Simulation summary

The reaction MoCl5 → MoCl4* + Cl* at a full inhibitor layer of CF3C2H4SH (bound by CF3C2H4SH + OH* → C3H4SF3* + H2O; 2.7 per nm²) on non-crystalline Al2O3 with 7.2 surface OH groups per square nanometer (1.11 nm² cell) was studied in optB88-vdW//r2SCAN+rVV10 (remark: not checked against measurements; a product has no bond to the surface, and might desorb; a surface atom is drawn up, over an unknown barrier; one patch of a glass that a learned potential made; other bonds change too; the slab has a lower form), where its adsorbed-product state energy with respect to the isolated reactants equals -1.85 eV.
Within optB88-vdW//rev-vdW-DF2, cleavage of chlorine from surface-bound CH3Cl, with CH3 and Cl both staying adsorbed, on C54-TiSi2(111) terminated by silicon (remark: not checked against measurements) is found to have a reaction energy relative to isolated adsorbed species, without coadsorbate interactions of -1.24 eV.